Simulation summary

- Mg6CoFe17O31N (P1): r2SCAN meta-GGA largest atomic moment 3.91 μB, magnetisation 1.13 T, lead of parallel spins over the best other order -183 meV per magnetic atom
- orthorhombic CrCa3O4 (#47): r2SCAN meta-GGA largest atomic moment 2.51 μB, magnetisation 0.00 T, lead of parallel spins over the best other order -351 meV per magnetic atom
- YCoO3 (Cc): r2SCAN meta-GGA (remark: the magnetic order is undecided) largest atomic moment 1.69 μB, magnetisation 0.00 T, lead of parallel spins over the best other order -227.8 meV per magnetic atom
- monoclinic VIrO3 (#6): r²SCAN+U (remark: the magnetic order is undecided) largest atomic moment 0.87 μB, magnetisation 0.23 T, size of the spin polarisation at Fermi level 3 %, lead of parallel spins over the best other order 0.0 meV per magnetic atom